Simulation summary

Compound & Symmetry & Case & Theory & Remark & ΔE relative to the P21/m ordered structure (50% unlike pairs) [meV per atom] \\
\hline
HfTiSe$_4$ & P2$_1$/m & P21/m order with 25% unlike pairs & HSE06 hybrid DFT & doubtful: it includes the strain energy of another functional's geometry & -4.853 \\